Simulation summary

Calculations on the band of the bend of OH bonded to three Al (the lower in wavenumber of 2 such; 7 modes per cell) on chlorinated α-Al2O3(0001), with 5.1 terminal Cl and 5.1 bridging OH per nm² (1.4 nm² cell) with r²SCAN+rVV10 (remark: such values missed their lab check in r2SCAN+rVV10; less sure, as it couples to atoms that were held) yield a lower end of the band's harmonic frequency range of 687 cm⁻¹ and a position of the band's highest-lying mode in the harmonic approximation of 725 cm⁻¹. With a collision-limit estimate on r²SCAN-D4//PBE0-D3(BJ), we obtain for the gas-phase reaction Zr(nBu)(NMe2)3 → Zr(NMe2)3 + nBu (remark: not checked against measurements) an upper-bound log10 k(p→∞) at 200 °C, with k in s⁻¹ of -8.9, an upper-bound log10 k(p→∞) at 300 °C, with k in s⁻¹ of -3.8 and an upper-bound log10 k(p→∞) at 400 °C, with k in s⁻¹ of -0.2. With PBE0-D3(BJ) on r²SCAN+rVV10 geometries, we obtain for the reaction Si-N + H2O → Si-OH + H-N of one molecule with one Si-N bond in amorphous phase of Si$_{2}$N$_{2}$O (at one 1.79 Å bond picked for a low transition state, with the attacked Si bonded to 4 N, and the leaving N to 3 Si at angles of 93° and 156° to the bond) (remark: the same calculation in r2SCAN+rVV10 missed its lab check on reaction energies; a learned potential made the glass) a net reaction energy E$_{rxn}$ (reference: molecule in vacuum and empty glass matrix, negative values favorable) of -1.19 eV. With DFT-r2SCAN, we obtain for an O atom (bonded to 2 Ga and 1 Zn; 2.66 Å from the defect) at an O vacancy holding one H (charge -1; as H on metal; the missing O was bonded to 1 In, 1 Ga and 1 Zn; nearest metals Ga at 2.0 Å, In at 2.1 Å, Zn at 2.4 Å, In at 3.2 Å and Zn at 3.5 Å) in non-crystalline In–Ga–Zn oxide with [In]:[Ga]:[Zn] = 1:1:4 (remark: such values missed their lab check; a learned potential made the glass; it may ionize in a larger cell; metals trap two of the electrons, and in HSE06 such forms are almost never as stable as charge +1) an oxygen-17 quadrupolar coupling C_Q of -3.73 MHz and an asymmetry parameter η of the electric field gradient tensor of 0.33.